SnMoSe₄ [P6̄m2, no. 187] was studied in DFT-LDA, where its atomic volume equals 21.6 Å³/atom.
cubic ZrO2 [Fm-3m] (at 6 GPa) was studied in GGA-PBE, where its electron effective mass equals 0.80 m₀.
Within GGA-PBEsol, Hf₂RuNi [P4/mmm, no. 123] (-1% biaxial strain in the (001) plane) (remark: doubtful) is found to have a strain energy of 2.959 meV atom⁻¹.
Within HSE06@PBE, Al₂Zr₂O₇ [C2/m, no. 12] (at 8 GPa) is found to have a calculated lowest direct band-gap energy E_dir of 5.410 eV.
Ga₅N₂As₃ [C2, no. 5] was studied in GGA-PBEsol, where its calculated lowest direct band-gap energy E_dir equals 0.285 eV.
Within PBE+D3, Mg3P2 [P-3m1] is found to have an elastic stiffness coefficient c13 of 31.54 GPa, an elastic stiffness coefficient c33 of 110.1 GPa, an elastic stiffness coefficient c44 of 33.03 GPa, a VRH Poisson's ratio of 0.294, a speed of sound (longitudinal, polycrystalline) of 6.756 km s⁻¹ and a S-wave velocity of the polycrystalline material of 3.648 km s⁻¹.
InGaSSe [P-3m1] was studied in PBE+D3(BJ), where its atomic volume equals 25.2 Å³/atom.
TaMoS₄ [P6̄m2, no. 187] was studied in PBE+D3(BJ), where its ρ_calc equals 6.208 g/cm^3, its average nearest-neighbor distance equals 2.433 Å, its unit-cell parameter a equals 3.228 Å, its unit-cell parameter c equals 12.01 Å and its average Ta-site bond length (6 nearest neighbors) equals 2.450 Å.